ordered Hf0.5Zr0.5O2 (P21/m, No. 11), neutral point defect Zr_Hf, 24-atom host supercell / DFT-PBEsol / average nearest-neighbor outward relaxation at the defect site 0.015 Å / maximum atomic displacement in the host lattice 0.016 Å
ordered Sb2Se0.5Te2.5 (C2/m, No. 12), (010) surface, film thickness 4.2 Å / revPBE / calculated E_g^dir 1.483 eV